Crystal & Space group & System & Method & Remark & Substitution energy E$_{sub}$ [eV] \\
\hline
hexagonal SiO$_{2}$ & P6$_{3}$22 & substitutional beryllium on the silicon site (BeSi), 1 in 12 & r2SCAN+rVV10 & doubtful: the cell's symmetry or starting geometry may have kept it from a lower structure & 6.69 \\
tetragonal La$_{3}$TiPd$_{12}$ & P4/mmm & substitutional hafnium on the lanthanum site (HfLa) (site 1 of 2), 1 in 6 & GAM & - & 0.23 \\